With r2SCAN+rVV10, we obtain for the reaction BuSH → SBu* + H* (by S-H scission, on the surface's metal atoms; BuSH = butanethiol) on Mo(110), with half a layer of O in threefold hollows (2×1) (1.12 nm² cell) a Bader atomic charge of the Mo atom taking part in the reaction, at the transition state of 0.48 e, a Bader atomic charge of the S atom taking part in the reaction, at the transition state of -0.22 e and a Bader atomic charge of the H atom taking part in the reaction, at the transition state of 0.00 e.
With r2SCAN+rVV10, we obtain for the reaction Mo(cht)(CO)3 → Mo(cht)(CO)2* + CO* (Mo(cht)(CO)3 = tricarbonyl(cycloheptatriene)molybdenum) on W(110) (clean surface) (1.13 nm² cell) a Bader atomic charge of the Mo atom taking part in the reaction, at the transition state of 1.05 e and a Bader atomic charge of the C atom taking part in the reaction, at the transition state of 0.13 e.
With r2SCAN+rVV10, we obtain for the reaction N-H* + MoO2(acac)2 → N-MoO(OH)(acac)2* (MoO2(acac)2 = bis(acetylacetonato)dioxomolybdenum) on amorphous Si3N4 with 4.3 NH2 and 4.3 NH per nm² (2.33 nm² cell) (remark: one patch of a glass that a learned potential made; the slab has a lower form) a Bader atomic charge of the Mo atom taking part in the reaction, at the transition state of 2.73 e and a Bader atomic charge of the O atom taking part in the reaction, at the transition state of -1.03 e.
Calculations on the reaction O-H* + MoOCl4 → O-MoCl4(OH)* on amorphous SiO2 with 4.1 OH/nm² (1.45 nm² cell) with r2SCAN+rVV10 (remark: one patch of a glass that a learned potential made; the slab has a lower form) yield a Bader atomic charge of the Mo atom taking part in the reaction, at the transition state of 2.55 e.
Calculations on the reaction Mo(MeCp)(CO)2(NO) → Mo(MeCp)(CO)(NO)* + CO* (Mo(MeCp)(CO)2(NO) = dicarbonyl(methylcyclopentadienyl)(nitrosyl)molybdenum) on Pt(111) (clean surface) (1.07 nm² cell) with r2SCAN+rVV10 (remark: its electronic state is in doubt) yield a Bader atomic charge of the Mo atom taking part in the reaction, at the transition state of 1.52 e and a Bader atomic charge of the C atom taking part in the reaction, at the transition state of 1.01 e.
With r2SCAN+rVV10, we obtain for the reaction O-H* + MoO2Cl2 → O-MoO2Cl* + HCl (first ligand exchange) on hydroxylated anatase TiO2(001), with 4.7 terminal OH per nm² (1.28 nm² cell) a Bader atomic charge Q(Mo) of the reacting atom in the transition-state structure of 2.56 e and a Bader atomic charge Q(Cl) of the reacting atom in the transition-state structure of -0.65 e.
Calculations on the reaction O-H* + MoCl5 → O-MoCl4* + HCl at a full inhibitor layer of butylphosphonic acid (bound by BuPO3H2 + OH* → PC4H10O3* + H2O; 3.3 per nm²) on amorphous HfO2 with 6.7 OH/nm² (1.19 nm² cell) with r2SCAN+rVV10 (remark: an unconfirmed saddle; one patch of a glass that a learned potential made) yield a Bader atomic charge of the Mo atom taking part in the reaction, at the transition state of 2.27 e and a Bader atomic charge of the Cl atom taking part in the reaction, at the transition state of -0.51 e.
Calculations on the reaction MoOCl4 → MoOCl3* + Cl* (dissociative adsorption) on bare Cu(111) (0.88 nm² cell) with r2SCAN+rVV10 (remark: the saddle covers only a later part of the step) yield a Bader atomic charge Q(Mo) of the reacting atom in the transition-state structure of 1.85 e and a Bader atomic charge Q(Cl) of the reacting atom in the transition-state structure of -0.56 e.